Simulation summary

Within HSE06 ΔSCF on r2SCAN geometries, Ir on Zr's site in monoclinic ZrO2 [P21/c] (charge -3, atom: O with 1 Ir at 2.07 Å and 3 Zr at 2.11 to 2.25 Å, 2.1 Å from the defect) (remark: such values missed their lab check) is found to have an O 1s core-level shift relative to the same site in the perfect crystal of -0.59 eV and an O 1s binding energy minus its site-averaged value in the defect-free lattice of -0.34 eV.
An O atom (bonded to C and Hf; one of 4 alike) of intact adsorbed Hf(OEt)4 on amorphous SiO2 with 4.1 OH per nm² (coverage 0.34 per nm²) was studied in r2SCAN ΔSCF on r2SCAN+rVV10 geometries (remark: not checked against measurements; one small patch, and a learned potential made the glass; the surface is metastable, as it has a lower form; at best metastable, as a reacted form is lower), where its core-level O 1s binding-energy shift (relative to O bonded to C and Hf in gaseous Hf(OEt)4, a mean over 4 such atoms) equals 0.12 eV, its initial-state part of the O 1s shift (relative to O bonded to C and Hf in gaseous Hf(OEt)4, a mean over 4 such atoms) equals 0.68 eV and its final-state (screening) part of the O 1s shift (relative to O bonded to C and Hf in gaseous Hf(OEt)4, a mean over 4 such atoms) equals -0.56 eV.